DFT results

compound & case & functional & remark & ²⁹Si Fermi contact term [MHz] & anisotropic part b of the silicon-29 hyperfine interaction (where A∥ = a + 2b) [MHz] \\
\hline
elemental silicon & point defect W$_{i}$, charge +1, spin 1/2, about C3v symmetry, nucleus: Si with 4 Si at 2.36 to 2.47 Å and 1 W at 2.73 Å, 2.73 Å from the atom with the most spin, mean of 3 alike & DD-PBE0 on HSE06 geometries & sensitive to the k-mesh; the isotropic part lacks core polarization & -6.81 & -8.90 \\